| compound | symmetry | system | theory | remark | result | expt. |
|---|---|---|---|---|---|---|
| ZrSc7Sn4 | I-42m | - | WC | - | density of states N(E) averaged over approximately E$_F$ ± 0.4 eV 0.930 states/eV per atom | - |
| VCoSi | F$\bar{4}$3m, #216 | - | r2SCAN | without LO-TO splitting | ω$_{max}$(Γ) 373 cm⁻¹ | - |
| RbOsF$_6$ | R$\bar{3}$, #148 | - | SevenNet-0 (machine-learned potential) | without LO-TO splitting | ω$_{max}$(Γ) 610 cm⁻¹ | - |
| KBeSb | P63/mmc | - | r2SCAN | - | calculated E$_g$ 1.07 eV | - |
| YNiHgSi$_2$ | I$\bar{4}$m2, #119 | - | PBEsol+DMFT | - | maximum PM-phase persistent d-shell moment 0.026 Bohr magnetons; highest instantaneous on-site magnetic moment of the d electrons 0.940 Bohr magnetons; quasiparticle mass enhancement 1/Z 1.107 | - |
| NaTlS$_2$ | R$\bar{3}$m, #166 | - | N12-SX | - | calculated direct gap E$_g$,dir 1.709 eV | - |
| BaHgSe$_2$ | Amm2, #38 | - | PET-MAD-S 1.6 (machine-learned potential) | - | isotropic shear modulus μ (Hill approximation) 15.97 GPa; isotropic Young's modulus in the Voigt–Reuss–Hill (VRH) scheme 41.46 GPa; VRH Poisson's ratio 0.298; longitudinal wave speed c$_L$ in a polycrystal 2.939 km s⁻¹; polycrystalline transverse sound velocity 1.576 km s⁻¹; elastic Debye temperature θ$_D$ 165.0 K | - |
| La$_2$PbSnO$_6$ | R$\bar{3}$, #148 | - | PET-MAD-S 1.6 (machine-learned potential) | without LO-TO splitting | ω$_{max}$(Γ) 595 cm⁻¹ | - |
| SnSi7C8 | P-4m2 | - | PBEsol | without LO-TO splitting | ω$_{max}$(Γ) 914 cm⁻¹ | - |
| Be$_2$CdZnS$_4$ | P3m1, #156 | - | r2SCAN | - | softest optical mode frequency at q = 0 (negative if unstable) 44.43 cm⁻¹; average high-frequency dielectric constant 5.258; long-wavelength refractive index n$_∞$ averaged over polarisation directions 2.293; optical anisotropy Δn (n$_e$ − n$_o$) 0.098 | - |
| wurtzite ZnSe | P63mc | at 2 GPa | PBEsol | - | elastic modulus C$_{33}$ 135.3 GPa; elastic modulus C$_{44}$ 22.88 GPa; VRH Poisson's ratio 0.334; longitudinal wave speed c$_L$ in a polycrystal 4.485 km s⁻¹; polycrystalline transverse sound velocity 2.242 km s⁻¹; elastic Debye temperature θ$_D$ 268.1 K | ZnSe (F-43m) at ambient pressure: longitudinal speed of sound = 4.27 km/s (298 K), transverse speed of sound = 2.46 km/s, Debye temperature = 275 K (low-temperature limit); ZnSe (sphalerite, F-43m) at ambient pressure: Poisson's ratio = 0.28 (CVD material) |
| ScZr$_2$Ge$_6$ | P6/mmm, #191 | - | r2SCAN | - | density of states N(E) averaged over approximately E$_F$ ± 0.2 eV 0.525 states/eV per atom | - |